First-principles data

When ErNiSn (Pnma, #62) is calculated with r2SCAN meta-GGA, the nickel electric field gradient (Vzz) is 2.11 ×10²¹ V/m², the EFG asymmetry (Ni) is 0.89, the unsigned quadrupole coupling constant (QCC) of Ni is 8.26 MHz, the position of the highest-frequency peak in the nickel NQR spectrum is 4.64 MHz, the tin electric field gradient (Vzz) is 10.6 ×10²¹ V/m² and the EFG asymmetry (Sn) is 0.08. When Rb2Na2ZrTe4 (C222, #21) is calculated with r2SCAN+rVV10, the rubidium electric field gradient (Vzz) is 2.29 ×10²¹ V/m², the EFG asymmetry (Rb) is 0.71, the unsigned quadrupole coupling constant (QCC) of Rb is 7.38 MHz, the position of the highest-frequency peak in the rubidium NQR spectrum is 3.98 MHz, the zirconium electric field gradient (Vzz) is -2.19 ×10²¹ V/m² and the EFG asymmetry (Zr) is 0.17. When Zr5Si3S (P6_3/mcm, #193) is calculated with r2SCAN meta-GGA, the silicon electric field gradient (Vzz) is 3.54 ×10²¹ V/m², the EFG asymmetry (Si) is 0.39, the sulfur electric field gradient (Vzz) is -2.90 ×10²¹ V/m², the EFG asymmetry (S) is 0.00, the unsigned quadrupole coupling constant (QCC) of S is 4.87 MHz and the position of the highest-frequency peak in the sulfur NQR spectrum is 2.44 MHz. We ran r2SCAN+U on K2CoWO2(PO4)2 (P4_12_12, #92) and found that its potassium electric field gradient (Vzz) is -3.21 ×10²¹ V/m², its EFG asymmetry (K) is 0.60, its unsigned quadrupole coupling constant (QCC) of K is 4.68 MHz, its position of the highest-frequency peak in the potassium NQR spectrum is 2.48 MHz, its cobalt electric field gradient (Vzz) is 9.48 ×10²¹ V/m² and its EFG asymmetry (Co) is 0.20. We ran r2SCAN meta-GGA on Ca4Bi2O9 (P-3c1, #165) and found that its bismuth electric field gradient (Vzz) is 13.5 ×10²¹ V/m², its EFG asymmetry (Bi) is 0.00, its unsigned quadrupole coupling constant (QCC) of Bi is 138 MHz and its position of the highest-frequency peak in the bismuth NQR spectrum is 23.0 MHz. When MnMoO4 (Cmcm) is calculated with r2SCAN+U, the manganese electric field gradient (Vzz) is -2.54 ×10²¹ V/m², the EFG asymmetry (Mn) is 0.80, the unsigned quadrupole coupling constant (QCC) of Mn is 20.3 MHz, the position of the highest-frequency peak in the manganese NQR spectrum is 5.54 MHz, the molybdenum electric field gradient (Vzz) is 3.25 ×10²¹ V/m² and the EFG asymmetry (Mo) is 0.50. We ran r2SCAN meta-GGA on BaGa4 (I4/mmm, #139) and found that its barium electric field gradient (Vzz) is 4.02 ×10²¹ V/m², its EFG asymmetry (Ba) is 0.00, its unsigned quadrupole coupling constant (QCC) of Ba is 23.0 MHz and its position of the highest-frequency peak in the barium NQR spectrum is 11.5 MHz. When Cu3B7O13Cl (F-43c, #219) is calculated with r2SCAN+U, the copper electric field gradient (Vzz) is -19.9 ×10²¹ V/m², the EFG asymmetry (Cu) is 0.00, the unsigned quadrupole coupling constant (QCC) of Cu is 106 MHz, the position of the highest-frequency peak in the copper NQR spectrum is 52.8 MHz and the chlorine electric field gradient (Vzz) is 0.00 ×10²¹ V/m². We ran r2SCAN+rVV10 on Cs2MnGaS4 (Fddd, #70) and found that its cesium electric field gradient (Vzz) is 6.74 ×10²¹ V/m², its EFG asymmetry (Cs) is 0.35, its unsigned quadrupole coupling constant (QCC) of Cs is 0.559 MHz, its position of the highest-frequency peak in the cesium NQR spectrum is 0.118 MHz, its manganese electric field gradient (Vzz) is -2.00 ×10²¹ V/m² and its EFG asymmetry (Mn) is 0.22. When ordered In0.25Ga0.75 (P6_3/mmc, #194) is calculated with r2SCAN meta-GGA, the indium electric field gradient (Vzz) is -1.13 ×10²¹ V/m², the EFG asymmetry (In) is 0.00, the unsigned quadrupole coupling constant (QCC) of In is 21.2 MHz, the position of the highest-frequency peak in the indium NQR spectrum is 3.53 MHz, the gallium electric field gradient (Vzz) is -1.02 ×10²¹ V/m² and the EFG asymmetry (Ga) is 0.45. When Y3Rh9Si2Sb3 (P-62m) is calculated with r2SCAN meta-GGA, the yttrium electric field gradient (Vzz) is 1.61 ×10²¹ V/m², the EFG asymmetry (Y) is 0.24, the silicon electric field gradient (Vzz) is -2.29 ×10²¹ V/m², the EFG asymmetry (Si) is 0.00, the antimony electric field gradient (Vzz) is -2.42 ×10²¹ V/m² and the EFG asymmetry (Sb) is 0.29. We ran r2SCAN+rVV10 on Sr6AsP3 (P21/c) and found that its arsenic electric field gradient (Vzz) is 6.75 ×10²¹ V/m², its EFG asymmetry (As) is 0.66, its unsigned quadrupole coupling constant (QCC) of As is 50.8 MHz and its position of the highest-frequency peak in the arsenic NQR spectrum is 27.2 MHz. We ran r2SCAN meta-GGA on MgRh4Ir (C2/m) and found that its magnesium electric field gradient (Vzz) is 1.07 ×10²¹ V/m², its EFG asymmetry (Mg) is 0.25, its unsigned quadrupole coupling constant (QCC) of Mg is 5.13 MHz and its position of the highest-frequency peak in the magnesium NQR spectrum is 1.52 MHz. We ran r2SCAN+rVV10 on K3CrS4 (Fmm2, #42) and found that its chromium electric field gradient (Vzz) is -1.79 ×10²¹ V/m², its EFG asymmetry (Cr) is 0.12, its unsigned quadrupole coupling constant (QCC) of Cr is 6.51 MHz and its position of the highest-frequency peak in the chromium NQR spectrum is 3.26 MHz. We ran r2SCAN meta-GGA on GdCuO2 (P6_3/mmc, #194) and found that its gadolinium electric field gradient (Vzz) is 25.0 ×10²¹ V/m², its EFG asymmetry (Gd) is 0.00, its unsigned quadrupole coupling constant (QCC) of Gd is 767 MHz, its position of the highest-frequency peak in the gadolinium NQR spectrum is 383 MHz, its copper electric field gradient (Vzz) is -9.10 ×10²¹ V/m² and its EFG asymmetry (Cu) is 0.00. We ran r2SCAN meta-GGA on Ti2FeIr9 (P4/mmm) and found that its titanium electric field gradient (Vzz) is -0.25 ×10²¹ V/m², its EFG asymmetry (Ti) is 0.00, its unsigned quadrupole coupling constant (QCC) of Ti is 1.47 MHz, its position of the highest-frequency peak in the titanium NQR spectrum is 0.314 MHz, its iron electric field gradient (Vzz) is 0.13 ×10²¹ V/m² and its EFG asymmetry (Fe) is 0.00.